PBEsol on HSE06 geometries run on monoclinic HfO2 (P21/c), Ir on Hf's site, charge +2, spin 3/2, about C1 symmetry, nucleus: Hf with 7 O at 2.03 to 2.23 Å, 3.21 Å from the atom with the most spin (remark: the ground state is unsure) finished: net unpaired spin inside the atomic Voronoi polyhedron = 0.003 electrons
r2SCAN on HSE06 geometries run on 4H-silicon carbide (P6₃mc), scandium-titanium pair (Sc_Si–Ti_Si), 4H polytype, charge 0, spin 1/2, on the quasi-cubic site of Si and the quasi-cubic site of Si, about C1 symmetry, nucleus: C with 4 Si at 1.87 to 1.90 Å, 2.8 Å from the atom with the most spin, the lower in isotropic coupling's size of 2 such finished: net unpaired spin inside the atomic Voronoi polyhedron = 0.064 electrons